Crystal; Case; Theory; Remark; Free-surface segregation energy from a substitutional site in bulk W (negative if bound) (solute at its most stable site on either fracture surface) [eV]
Ta at the Σ5 (210)[001] symmetric tilt grain boundary in bcc W; one solute atom per 0.90 nm²; r2SCAN; not checked against measurements; -0.32